compound & space group & functional & remark & result \\
\hline
RbAgNpCl$_{6}$ & No. 163 & r2SCAN+U & - & Np local moment 2.88 Bohr magnetons \\
NbVW & No. 74 & r2SCAN meta-GGA & - & ω$_{p}$ 4.30 eV; RMS Fermi velocity 5.04 ×10⁵ m/s; ρλ 14.9 ×10⁻¹⁶ Ω m²; lowest plasma frequency ω$_{p}$ 4.02 eV; highest plasma frequency ω$_{p}$ in any direction 4.58 eV; ρλ product along the best axis 14.1 ×10⁻¹⁶ Ω m² \\
Ti$_{4}$RhAg & No. 123 & r2SCAN meta-GGA & metallic, and in good metals electrons carry most of the heat & Wiedemann–Franz electronic thermal conductivity at 300 K 30 W/mK; Pugh's ductility index (B/G) 2.16; longitudinal sound velocity 5.78 km s⁻¹; shear sound velocity 3.10 km s⁻¹; Debye-averaged speed of sound 3.46 km s⁻¹; T$_{D}$ 407 K; minimum lattice thermal conductivity 1.0 W/mK \\
Pb$_{2}$PtF$_{8}$ & No. 12 & r2SCAN shifted to the HSE06 gap & - & direct-transition absorption onset at α = 1 × 10⁴ cm⁻¹ 3.69 eV; theoretical blueshift of the absorption onset from the bandgap 0.32 eV; direct-transition absorption onset at α = 10 × 10⁴ cm⁻¹ 4.45 eV; α$_{dir}$(589 nm) 0.00 per μm; limiting efficiency of a 0.5-micrometre-thick solar cell based on the direct absorption spectrum 0.6 % \\
C$_{9}$H$_{11}$MnN$_{9}$O$_{2}$ & No. 15 & r2SCAN+rVV10 & - & net magnetization 0.16 μB/atom \\
C14H19ClO & P21/m & r2SCAN+rVV10 shifted to the HSE06 gap & - & direct-transition absorption onset at α = 1 × 10⁴ cm⁻¹ 4.41 eV; theoretical blueshift of the absorption onset from the bandgap 0.26 eV; direct-transition absorption onset at α = 10 × 10⁴ cm⁻¹ 4.46 eV; α$_{dir}$(589 nm) 0.00 per μm; limiting efficiency of a 0.5-micrometre-thick solar cell based on the direct absorption spectrum 0.0 % \\
Rh4Sn3Sb & Pm & r2SCAN meta-GGA & - & theoretical band gap 0.00 eV \\
ZrRu$_{2}$Si$_{2}$ & No. 139 & r2SCAN meta-GGA & - & mean Bader atomic volume of zirconium 14.4 Å3; mean Bader atomic volume of ruthenium 18.9 Å3; mean Bader atomic volume of silicon 12.7 Å3 \\
C10H16ClN2S4Sb & P-1 & r2SCAN+rVV10 shifted to the HSE06 gap & - & refractive index at 589 nm in a direction 37° from the a axis 1.96; refractive index at 589 nm at 20° to the c axis 2.04; refractive index at 589 nm in a direction 42° from the b axis 2.16 \\
Na$_{4}$Au$_{2}$BiP & No. 38 & r2SCAN meta-GGA & - & theoretical band gap 0.56 eV \\
CaMg$_{2}$Au$_{4}$Zn & No. 166 & r2SCAN meta-GGA & - & density of states at the Fermi energy including spin-orbit interaction 0.29 per eV per atom \\
CaCuZnSn$_{2}$ & No. 119 & r2SCAN meta-GGA & - & Re(ε) at 633 nm 3.7; dielectric loss factor ε″ at 633 nm wavelength 17 \\
IrPdAl$_{4}$ & No. 12 & r2SCAN meta-GGA & - & ω$_{p}$ 4.21 eV; RMS Fermi velocity 7.13 ×10⁵ m/s; ρλ 20.6 ×10⁻¹⁶ Ω m²; lowest plasma frequency ω$_{p}$ 3.39 eV; highest plasma frequency ω$_{p}$ in any direction 5.22 eV; ρλ product along the best axis 14.6 ×10⁻¹⁶ Ω m² \\
CaBi$_{4}$S$_{7}$ & No. 8 & r2SCAN+rVV10 shifted to the HSE06 gap & - & theoretical blueshift of the absorption onset from the bandgap 0.16 eV; direct-transition absorption onset at α = 10 × 10⁴ cm⁻¹ 2.44 eV; α$_{dir}$(589 nm) 1.4 per μm; limiting efficiency of a 0.5-micrometre-thick solar cell based on the direct absorption spectrum 22.2 % \\
Ti3Co5P4 & Pm & r2SCAN meta-GGA & - & average partial charge on titanium by Bader partitioning 1.46 e; average partial charge on cobalt by Bader partitioning -0.03 e; average partial charge on phosphorus by Bader partitioning -1.07 e \\
C$_{4}$H$_{5}$ON$_{2}$I & No. 2 & r2SCAN+rVV10 & - & conduction-band effective mass at 6° to the b direction 0.62 m₀; CB effective mass m$_{e}$* at 14° from the a* direction 9.6 m₀; conduction-band effective mass at 5° from the normal to the (001) plane 16 m₀ \\